DFT results

HF on the (101) surface of α-cristobalite SiO$_2$ carrying 4.9 Si–H groups per nm², molecular adsorption, coverage 0.61 nm⁻²
functional: RPA+rSE@PBEsol//r²SCAN+rVV10
remark: not checked against measurements
adsorption energy (negative if bound): -0.31 eV

SiH2F2 adsorbed on Mo/Si-terminated tetragonal MoSi2(110)
functional: rev-vdW-DF2
remark: this method missed its lab check
adsorption energy (negative if bound): -1.26 eV
formation energy (against HF(g), SiH4(g) and H2(g)): -3.73 eV